Simulation summary

With r²SCAN, we obtain for In$_{5}$Ge (Cmmm) a states at the Fermi level of 0.44 per eV per atom. Calculations on Ba3ZrRuO7 (I4mm) with r²SCAN yield an elastic constant (C11) of 240 GPa, an elastic constant (C12) of 55.0 GPa, an elastic constant (C13) of 78.3 GPa, an elastic constant (C33) of 222 GPa, an elastic constant (C44) of 51.8 GPa and an elastic constant (C66) of 72.0 GPa. With r²SCAN, we obtain for YbAu2 (I4/mmm) (remark: metallic, and in good metals electrons carry most of the heat) a bulk over shear modulus of 2.81, a longitudinal sound speed of 2.92 km/s, a transverse sound speed of 1.43 km/s, a mean sound speed of 1.61 km/s, a Debye temperature of 174 K and a minimum lattice thermal conductivity of 0.43 W/(m K). With r2SCAN shifted to the HSE06 gap, we obtain for Zn$_{3}$HgS$_{4}$ (Pmn2$_{1}$) a refractive index at 589 nm (along a) of 2.56, a refractive index at 589 nm (along b) of 2.53 and a refractive index at 589 nm (along c) of 2.57. Calculations on Nb$_{4}$GeC$_{2}$S (P-6m2) with r²SCAN yield a mean Bader basin volume (Nb) of 12.6 Å³, a mean Bader basin volume (Ge) of 20.2 Å³, a mean Bader basin volume (C) of 11.7 Å³ and a mean Bader basin volume (S) of 18.8 Å³. Calculations on AgPd$_{2}$Mg$_{3}$Y$_{3}$ (P-62m) with r²SCAN yield an elastic constant (C11) of 93.7 GPa, an elastic constant (C12) of 54.2 GPa, an elastic constant (C13) of 63.9 GPa, an elastic constant (C33) of 87.7 GPa and an elastic constant (C44) of 27.1 GPa. Calculations on Na3BaAs2 (Immm) with r2SCAN+rVV10 yield an electron density of states mass of 1.0 m_e, an effective density of conduction states at 300 K of 2.5e+19 per cm³, a distance to the next conduction band of 0.40 eV, a hole mass of 0.84 m_e, a hole density of states mass of 2.0 m_e and an effective density of valence states at 300 K of 7.3e+19 per cm³. With r²SCAN, we obtain for Zn$_{12}$Dy (I4/mmm) an elastic constant (C11) of 201 GPa, an elastic constant (C12) of 36.1 GPa, an elastic constant (C13) of 59.5 GPa, an elastic constant (C33) of 151 GPa, an elastic constant (C44) of 63.8 GPa and an elastic constant (C66) of 51.2 GPa. Calculations on Cr$_{2}$AgCs$_{3}$O$_{8}$ (P-3m1) with r²SCAN yield a mean electron mass of 7.20 m_e. Calculations on C6H6Au2N4Sn (C2/c) with r2SCAN+rVV10 yield an electron density of states mass of 2.2 m_e, an effective density of conduction states at 300 K of 8.1e+19 per cm³, a distance to the next conduction band of 0.44 eV, a hole mass of 0.66 m_e, a hole density of states mass of 2.4 m_e and an effective density of valence states at 300 K of 9.5e+19 per cm³. With r²SCAN, we obtain for BaCrCoP2 (I-4m2) a reflectance (450 nm) of 35 %, a reflectance (550 nm) of 39 %, a reflectance (633 nm) of 41 % and a reflectance (650 nm) of 40 %. With r²SCAN, we obtain for Nb3V4W2 (P-3m1) an electrons per atom (filled shells, Nb 4d) of 4.4, a band centre from the Fermi level (filled shells, Nb 4d) of -1.92 eV, an electrons per atom (filled shells, V 3d) of 3.9, a band centre from the Fermi level (filled shells, V 3d) of -1.39 eV, an electrons per atom (filled shells, W 5d) of 5.0 and a band centre from the Fermi level (filled shells, W 5d) of -2.03 eV. With r2SCAN+U, we obtain for CsMnO2 (C2/c) a net moment of 0.00 μB/atom. Calculations on La2MoO6 (I-42m) with r²SCAN (remark: elastically unstable) yield a density of 5.23 g/cm³. Calculations on Al (I4/mmm) with r²SCAN yield a permittivity at 633 nm (ε1) of -61 and a permittivity at 633 nm (ε2) of 16. With r2SCAN+rVV10, we obtain for SrRa$_{3}$Se$_{4}$ (Cmmm) a distance to the next valence band of 0.00 eV. With r²SCAN, we obtain for SnAl$_{2}$Pd$_{8}$ (C2/m) an elastic constant (C11) of 202 GPa, an elastic constant (C12) of 138 GPa, an elastic constant (C13) of 115 GPa, an elastic constant (C22) of 216 GPa, an elastic constant (C23) of 146 GPa and an elastic constant (C33) of 230 GPa. With r2SCAN+rVV10, we obtain for Hg$_{3}$Cs$_{2}$S$_{4}$ (Ibam) a mean electron mass of 0.33 m_e. Calculations on VNiSi (P21/m) with r²SCAN yield an electrons per atom (filled shells, V 3d) of 4.0, a band centre from the Fermi level (filled shells, V 3d) of -1.99 eV, an electrons per atom (filled shells, Ni 3d) of 8.8, a band centre from the Fermi level (filled shells, Ni 3d) of -2.78 eV, an electrons per atom (filled shells, Si 3p) of 3.2 and a band centre from the Fermi level (filled shells, Si 3p) of -4.13 eV. Calculations on C$_{15}$H$_{16}$O$_{2}$S$_{2}$ (P-1) with r2SCAN+rVV10 yield an electron mass (at 15° from [111]) of 3.5 m_e, an electron mass (at 15° from [01−1]) of 4.3 m_e and an electron mass (at 27° from [1−10]) of 20 m_e. With r2SCAN+rVV10, we obtain for TaPu$_{3}$Rb$_{3}$Se$_{8}$ (R-3m) a nearest neighbours (Ta–Se) of 2.65 Å, a nearest neighbours (Pu–Se) of 2.90 Å and a nearest neighbours (Rb–Se) of 3.38 Å. Calculations on NaAgCuF5 (C2/c) with r²SCAN yield a distance to the next valence band of its spin of 0.00 eV. Calculations on Zr5Sn3Ge (P63/mcm) with r²SCAN yield a volume of 21.5 Å³/atom. With r2SCAN+U, we obtain for IrTiFeO$_{6}$ (P-31c) a states at the Fermi level per eV per atom of its element (Fe 3d) of 0.042, a states at the Fermi level per eV per atom of its element (Ti 3d) of 0.098, a states at the Fermi level per eV per atom of its element (Ir 5d) of 1.37 and a states at the Fermi level per eV per atom of its element (O 2p) of 0.20.